1. α-cristobalite SiO2(101) with 4.9 single silanols per nm², surface O atom (bonded to H and Si, and to Hf of the adsorbate; level with the adsorbate-free surface's top heavy atom) beside the adsorbed product of the step O-Hf(C5H5)(NMe2)2* → O-Hf(C5H5)(NMeCH2)* + HNMe2 (earlier: HfCp(NMe2)3 binds at O-H and loses NMe2 as HNMe2), coverage 0.61 per nm²: r2SCAN+rVV10 (remark: the product may have lower forms) length of the O–H bond 0.97 Å, length of the O–Si bond 1.68 Å, distance from surface O to the bonded Hf atom of the adsorbate 2.35 Å
2. OH- and H-passivated Si(100)-2×1 (one of each per dimer, OH lining one side of the row and H the other), O atom (in C5H8O2; bonded to H and C; accepting an H bond from O, donating an H bond to O) of reacted acetylacetone (enol) (inserted into a surface Si-Si bond), coverage 0.85 per nm²: r2SCAN+rVV10 (remark: other products may be lower) length of the O–H bond 0.98 Å, length of the O–C bond 1.37 Å, H···A hydrogen-bond length (accepted from O) 1.81 Å, length of the hydrogen bond donated to oxygen, measured between H and the acceptor 1.76 Å, z − z(top heavy atom of the adsorbate-free surface) 1.6 Å